Simulation summary

InAl₃As₄ (P4̄3m, #215), barium on the aluminum site, chemically ordered alloy
functional: DD-RSH-CAM
remark: a charge may not be stable; this method missed its lab check
(+1/+2) charge transition level above the VBM: 0.03 eV
(+1/+2) charge transition level below the CBM: 2.23 eV

wurtzite BeO (P63mc), Pt on Be's site
functional: DD-RSH-CAM
remark: spin-orbit coupling matters here, and is left out; less sure for a partly filled d or f shell; the carriers may be the host's own; a charge may not be stable; the host's gap may be too wide
(+2/+3) charge transition level above the VBM: 0.77 eV
(+2/+3) charge transition level below the CBM: 10.89 eV